Computed values

At the DFT-r2SCAN level, Ag$_{5}$Se$_{2}$F (No. 8) (remark: elastically unstable) shows a single-crystal elastic constant C11 of 97.7 GPa, a single-crystal elastic constant C12 of 48.3 GPa, a single-crystal elastic constant C13 of 62.1 GPa, a single-crystal elastic constant C22 of 100 GPa, a single-crystal elastic constant C23 of 36.8 GPa and a single-crystal elastic constant C33 of 70.5 GPa.
At the r2SCAN with spin–orbit coupling level, CsRb$_{3}$Cr$_{2}$O$_{8}$ (cesium rubidium chromium oxide) (No. 164) shows a r2SCAN+SOC band gap of 3.35 eV.
According to r2SCAN with spin–orbit coupling, Co4RhPd (F-43m) has a net spin magnetization of 1.44 T.
At the r2SCAN+rVV10 level, K$_{4}$TlNp$_{3}$Se$_{8}$ (potassium thallium neptunium selenide) (No. 166) shows a nearest-neighbour Np–Se distance of 2.89 Å, a nearest-neighbour Tl–Se distance of 3.05 Å and a nearest-neighbour K–Se distance of 3.22 Å.
At the r2SCAN+rVV10 level, KIn$_{2}$I$_{3}$ (potassium indium iodide) (No. 139) shows a number of electrons in occupied 3p states per K atom of 6.0, a VBM-referenced center of mass of the occupied K 3p partial DOS of -14.10 eV, a number of electrons in occupied 5s states per In atom of 1.9, a VBM-referenced center of mass of the occupied In 5s partial DOS of -3.29 eV, a number of electrons in occupied 5p states per In atom of 1.0 and a number of electrons in occupied 5p states per I atom of 5.4.
At the DFT-r2SCAN level, Ba$_{2}$Cu$_{3}$Ge$_{5}$ (barium copper germanide) (No. 72) shows an interband part of Im ε(ω) at a photon energy of 0.5 eV of 79, an interband part of Im ε(ω) at a photon energy of 0.75 eV of 44, an interband part of Im ε(ω) at a photon energy of 1 eV of 33, an interband part of Im ε(ω) at a photon energy of 1.25 eV of 19, an interband part of Im ε(ω) at a photon energy of 1.5 eV of 18 and an interband part of Im ε(ω) at a photon energy of 2 eV of 17.
At the DFT-r2SCAN level, Au8GeSb2 (C2/m) shows an abs. cross section per particle volume (small sphere in water, 400–700 nm) of 14 μm²/μm³ and an abs. cross section per particle volume (small sphere in water, 700–1350 nm) of 2.4 μm²/μm³.
According to DFT-r2SCAN, tetragonal MnNi2AgN (P4/mmm, no. 123) has a number of electrons in occupied 2p states per N atom of 4.4 and an occupied N 2p band center relative to the Fermi level of -6.17 eV.